First-principles data

When Ag on Zn's site next to interstitial Li in wurtzite ZnO (P63mc) (charge +1, Cs symmetry, atom: the defect's Li, with 3 O, 5 Zn and 1 Ag as neighbours) is calculated with r²SCAN, the maximum eigenvalue of the atom's 3×3 on-site Hessian block (all other atoms frozen) is 10.4 eV/Å², the intermediate principal value of the onsite force-constant tensor Φ_ii (all other atoms clamped) is 5.31 eV/Å² and the smallest eigenvalue of the on-site force-constant matrix with all other atoms held fixed is 3.37 eV/Å².

We ran HSE06 on r2SCAN geometries on Se-doped 4H-SiC (P6₃mc, 1.56% of C sites substituted, 7.6×10²⁰ cm⁻³) (neutral dopants in a periodic supercell, hexagonal site with 4 Si neighbours, lattice fixed at the undoped host's r2SCAN values, site symmetry m, without spin-orbit coupling) (remark: not checked against measurements; another form is close in energy, and other methods may prefer it; one dopant per cell can't show mixed charge states) and found that its free carriers per dopant in the host bands is 0.00.

When a P_In-V_In pair in InP (charge 0, spin 1/2, about Cs symmetry, nucleus: P with 3 In at 2.51 to 2.53 Å, 3.92 Å from the atom with the most spin, mean of 2 alike) is calculated with PBEsol on HSE06 geometries (remark: a lower, rearranged state exists; the isotropic part lacks core polarization; in a test radical the isotropic part was over 25% off the all-electron value), the isotropic ³¹P hyperfine coupling constant is 87.0 MHz and the anisotropic part of the ³¹P hyperfine tensor, (A∥ − a_iso)/2 is 11.3 MHz.

We ran LAK on r2SCAN geometries on an O atom (bonded to 3 In and 1 Zn; 3.10 Å from the defect) at an O vacancy (charge 0; the missing O was bonded to 2 In and 1 Zn; nearest metals In at 1.5 Å, In at 1.9 Å, Zn at 2.1 Å, Zn at 3.6 Å and In at 3.6 Å) in amorphous InZnO_x (In/Zn = 2/1) (remark: such values missed their lab check; a learned potential made the glass; includes a lasting rearrangement of the glass) and found that its ¹⁷O quadrupolar coupling constant C_Q is 2.44 MHz.

We ran r2SCAN on r2SCAN+rVV10 geometries on a surface O atom (bonded to 2 Hf, and to Ta of the adsorbate; 0.1 Å above the adsorbate-free surface's top heavy atom) beside reacted Ta(NMe2)5 (split into C8H24N4Ta (on Hf and O) and C2H6N (on Hf)) on pristine (001) facet of m-HfO2 (adsorbed at a surface density of 0.95 × 10¹⁴ per cm²) (remark: the surface is metastable, as it has a lower form; includes a rearrangement of the slab; other products may be lower) and found that its Bader atomic charge q(O) in the electronic ground state is -1.31 e and its Bader charge on core-ionised O, counting the hole's positive charge is -0.80 e.

We ran rev-vdW-DF2 on the reaction Hf(N(CH3)2)3(NH3)(Cp)* → Hf(N(CH3)2)3(NH2)(Cp)* + H* on Hf/N-terminated HfN(100) (remark: this method puts whole depositions too far uphill) and found that its ΔE_r (each adsorbed species calculated separately) is -1.59 eV.

We ran r2SCAN+rVV10 on the short-circuited TiN(111)/wz-Al0.67Sc0.33N(0001)/TiN(111) heterostructure with each electrode terminated by its Ti plane (8 cation planes thick, ordered alloy with zigzag chains of the rarer cation, rock-salt TiN strained to fit the film, abrupt single-domain model, with Al in place of all the outermost cations at its top interface, polarized away from the top interface) (remark: not checked against measurements; the electrode is strained by up to 5.6%) and found that its change in conduction band offset at the top electrode relative to the stoichiometric interface is -0.03 eV.

We ran transition-state theory on r2SCAN+rVV10 on the reaction Zr-O + HBr → Zr-Br + H-O of one molecule with one Zr-O bond in ZrO2 (amorphous) (representative scissile bond of 2.18 Å, attacked Zr center 7-fold coordinated by O, departing O 3-fold by Zr, angled 102° and 103° from that bond) (remark: not checked against measurements; a learned potential made the glass; other bonds change too; the search is unsure in glasses with a metal; the attacked bond doesn't fully break; no tunnelling or back reaction) and found that its log10(k/s⁻¹) at 400 °C, with the molecule already next to the bond is 11.7, its log10 per-bond rate (s⁻¹, equilibrated with 1 bar of gas, 400 °C) is -27.8, its log10(k/s⁻¹) at 900 °C, with the molecule already next to the bond is 12.1 and its log10 per-bond rate (s⁻¹, equilibrated with 1 bar of gas, 900 °C) is -14.0.

When an excess fluorine atom in a-Ti42Si8N50 (in one cell, at the highest saddle of the easiest endless path, with nearby atoms Ti 2.01, Ti 2.03, Ti 2.07, N 2.30, Ti 2.49 Å away, without zero-point energy) is calculated with PBEsol on rescaled r2SCAN geometries (remark: not checked against measurements; a most stable site has a host atom moved to another place, and a lower one may have been missed; for H in metallic glasses such barriers are mostly above the measured ones; a learned potential made the glass), the E_a,diff is 2.51 eV.

When water-induced splitting of the B(OH)2-OSi(OH)3 cluster (borosilicate glass model) at its B-O linkage in aqueous medium (+2 explicit H2O, pure H2O, associative) is calculated with DLPNO-CCSD(T)/CBS//B3LYP-D4 plus ωB97M-V/SMD solvation (remark: this method missed its lab check), the Gibbs free energy barrier at 25 °C (largest rise from the reactants or any preceding minimum) is 83.5 kJ mol⁻¹ and the log10 of the per-bond transition state theory rate in s⁻¹ at 25 °C in pure H2O is -1.8.

When the gas-phase protolysis Ir(cod)Cp + CH3OH → Ir(CH3O)(cod) + CpH (cod: 1,5-cyclooctadiene) is calculated with ωB97X-D3(BJ), the r_Ir–O (new bond in product 1) is 1.93 angstrom, the MBO(Ir–O) for the new bond in the first product is 0.77, the Hirshfeld partial charge on the Ir atom of the first product is 0.30 e, the r_H–C (new bond in product 2) is 1.11 angstrom and the H-C Mayer BO (bond formed, product 2) is 0.92.

When H elimination from adsorbed SiHCl3 to adsorbed SiCl3 on Si-terminated PtSi(011) (lattice axes b < a < c) carrying 15.8 preadsorbed Si/nm² (surface cell area 1.58 nm²) is calculated with RPBE//rev-vdW-DF2 (remark: the saddle has no imaginary mode on a rigid slab; the search may have missed a lower arrangement of the layer; the clean surface was searched harder than the layer; it binds differently on the clean surface), the transition-state energy relative to that on the clean surface, both referenced to the gas phase is 0.75 eV.